Simulation summary

With r2SCAN meta-GGA, we obtain for F-43m InAs containing 5.6×10²⁰ cm⁻³ of Ti_In defects (3.12% of In sites) (periodic array of neutral dopants, at the undoped r2SCAN+rVV10 lattice, site symmetry -42m, no spin-orbit coupling) (remark: not checked against measurements; another form is close in energy, and other methods may prefer it; one dopant per cell can't show mixed charge states) a host-band free-carrier count per dopant of 0.00.

Calculations on the band of the C-H stretch of CH3 bonded to N (the lower in wavenumber of 2 such; 3 modes per cell) at the reacting site after the step Ti(NMe2)4 → Ti(NMe2)3* + NMe2* on uncovered (111) face of iridium (1.0 nm² cell) with r²SCAN+rVV10 (remark: not checked against measurements; the product may have lower forms) yield an IR intensity per cell from the dynamic dipole normal to the surface of 0.5 km/mol.

With r²SCAN on r²SCAN+rVV10 geometries, we obtain for a free-standing (001) slab of tetragonal (P42/nmc) Hf0.5Zr0.5O2 with 2 cation layers (indexed on a 3.6 × 3.6 × 5.2 Å cell, Hf and Zr in alternate planes, with 2 H2O taken up on each face per 26 Å² cell) (remark: not checked against measurements; it may have no barrier to the lower form; sensitive to the arrangement of H; only metastable) an absolute vacuum-level difference between the two surfaces of 0.51 eV.

With HSE06 ΔSCF on r²SCAN+rVV10 geometries, we obtain for an N atom (in C8H25HfN4; bonded to H, 2 C and Hf; donating an H bond to O) of reacted Hf(NMe2)4 (turned into C8H25HfN4 (with H from the slab, on In and O)) on surface-hydroxylated bixbyite-structured In2O3(111) bearing 3.4 bridge-bonded OH per nm² (coverage 0.56 per nm²) (remark: not checked against measurements; other products may be lower) a N 1s binding energy shift relative to N bonded to 2 C and one Hf in gas-phase TDMAH of 0.56 eV.

With RPBE//r²SCAN+rVV10, we obtain for the reaction Ga(NMe2)* + F* + Ga(NMe2)3(g) → Ga(NMe2)2* + GaF(NMe2)2(g) at the added Ga atom (originally bonded to 6 F) on GaF3(01-12) with one added GaF3 unit (2.01 nm² cell) (remark: not checked against measurements; a state may be metastable) a reaction energy of ligand uptake of -0.56 eV.

Calculations on the recoil ejection of H from the surface of HF/Ge(100) at a coverage of 3.1 HF per nm² (starting from the clean p(2×2) buckled-dimer surface) (kick along the outward normal to the H atom, which has 1 H-Ge bond to the surface and lies 0.12 Å below the highest atom, 1.28 nm² cell at 0 K) with r²SCAN+rVV10 on r²SCAN geometries (remark: the same calculation in r2SCAN missed its lab check on differences between elements' cohesive energies) yield an energy required to fully detach neutral H without re-optimisation of any atomic positions of 3.17 eV.

With DFT-LDA, we obtain for rutile TiO2 with 1 Ti replaced by Lu and 1 by Ta in a supercell of 16 formula units (lowest arrangement found, stress-free, space group Cm, the ideal rutile cell's axes a ≤ b, single domain at 0 K and fixed strain) (remark: the same calculation in r2SCAN+rVV10 missed its lab check; the rutile cell can't hold a distortion that may lower it; functionals disagree on how polar it is; the cell is polar, so this may be a frozen ferroelectric's response; undoped rutile TiO2 comes out much too soft) a min. principal dielectric constant (static) of 214, an intermediate principal component of the diagonalized static dielectric tensor of 328 and a highest principal value of the static permittivity tensor of 1180.

With HSE06 hybrid DFT, we obtain for Rh incorporated on the Sc sublattice in C-type scandia (on the 8a site with 6 O neighbours at a mean 2.12 Å) (remark: a charge may not be stable; a further charge may be stable) a q_min (lowest stable charge state) of -4 e.

Calculations on an O atom (neighbours Ga at 1.87 Å (which has 4 O), Ga at 1.90 Å (4 O), Ga at 2.03 Å (4 O); 2.38 Å from the defect) at an O vacancy (charge 0; the missing O was bonded to 1 In and 2 Ga; nearest metals Ga at 1.4 Å, In at 1.7 Å, Ga at 2.6 Å, Ga at 3.5 Å and Ga at 3.5 Å) in amorphous In-Ga mixed oxide with a molar In-to-Ga ratio of 1:5 with r2SCAN meta-GGA (remark: such values missed their lab check; a learned potential made the glass; includes a lasting rearrangement of the glass) yield a ¹⁷O quadrupole coupling constant (C_Q) of 5.23 MHz and an electric-field-gradient (EFG) asymmetry η of 0.55.

With r²SCAN + T-matrix and Boltzmann transport, we obtain for Cd incorporated on the In sublattice in zinc-blende indium(III) arsenide (charge -1, no free-carrier scattering) (remark: this method missed its lab check on dopants that give free carriers; the defect's scattering is probably a little low; the host's gap nearly or wholly closes in this functional) a κ_L at 300 K with 1 × 10¹⁷ defects/cm³ of 24.2 W/(m·K), a lattice thermal conductivity (LTC) with 1 × 10^18 defects/cm^3 at T = 300 K of 24.1 W/(m·K), a κ_L at 300 K with 1 × 10¹⁹ defects/cm³ of 23.5 W/(m·K), a lattice contribution to the thermal conductivity at 300 K with 1 × 10²⁰ defects per cm³ of 19.8 W/(m·K) and a phonon heat conductivity for 1 × 10²¹ defects per cubic centimeter at 300 K of 12.5 W/(m·K).

With r2SCAN meta-GGA, we obtain for an O self-interstitial in rock-salt magnesia (net spin 0 μB at charge 0 and 1 μB at charge -1) (remark: one charge is never the lowest (negative U)) an offset ΔQ of the potential energy curve minima for charge states 0 and -1 of 1.89 amu^½ Å and a largest single-atom relaxation between charge states 0 and -1 of 0.24 angstrom.

With ωB97M-V/SMD//B3LYP-D4 with no outer waters, we obtain for the [Fe(C2H3N3)2(OH)(H2O)3]²⁺ complex in water (octahedral, sextet, ligand bound by 2 ring N, protonated at ring N ×2; ligand, in any protonation state: 1,2,4-triazole) an ε_HOMO of -10.736 eV, a lowest unoccupied MO energy (orbital may be spatially diffuse) of -1.469 eV, an implicit solvation energy of -793.4 kJ/mol and a dipole moment about the center of mass of 7.56 D.

With r²SCAN+rVV10, we obtain for a free-standing (112) slab of tetragonal (P42/nmc) HfO2 with 8 cation layers (indexed on a 3.6 × 3.6 × 5.2 Å cell, with 3 HCl taken up on each face per 36 Å² cell) (remark: not checked against measurements; it may have no barrier to the lower form; sensitive to the arrangement of H; only metastable; the k-mesh can miss a band edge) an electron affinity (E_vac − bulk E_C), higher-E_vac face of 3.82 eV and an electron affinity χ of the lower-E_vac face, referenced to the bulk conduction band minimum of 3.66 eV.

With r2SCAN meta-GGA, we obtain for diffusion of the interstitial B along the coincidence interface of Al3Sc(111) with O-terminated α-quartz SiO2(0001) (matched at 3:4 surface cells, rotated by 30°, SiO2 strained by 1.7% and 1.7%) (remark: this method missed its lab check; an idealized interface; some host atoms leave their sites in the lowest form; may depend on the cell's width; depends on the coverage, as the displaced atoms near their own image; a lower structure may exist) a migration energy along [10-1] of 1.67 eV, a migration energy along [-12-1] of 1.67 eV, a minimum migration barrier over directions, relative to the bulk value of -0.06 eV and a migration barrier in the easiest direction minus the bulk's, plus the segregation energy of -2.05 eV.

Calculations on a bilayer of H-MoSeTe (Se-Mo-Te from the bottom) in AbA BcB stacking (sites lettered from the bottom, anions in capitals) with rev-vdW-DF2 with spin-orbit coupling (remark: not checked against measurements) yield a VBM energy at K with the top-side vacuum level set to zero of -4.387 eV, a fraction of the VBM probability density in layer 1 from the bottom of 100 %, a fraction of the VBM probability density in layer 2 from the bottom of 0.00 %, a CBM at K vs. vacuum (top surface) of -3.651 eV, a proportion of the conduction-band-edge state localised in layer 1 from the bottom of 0.00 % and a proportion of the conduction-band-edge state localised in layer 2 from the bottom of 100 %.

Calculations on the gas-phase ion-pair formation e⁻ + SiMe3(CF3) → SiMe2(CF3)⁺ + CH3⁻ + e⁻ with CCSD(T)//ωB97X-D3(BJ) (remark: not checked against measurements) yield a minimum energy thermochemically required for the reaction at 0 K of 11.27 eV.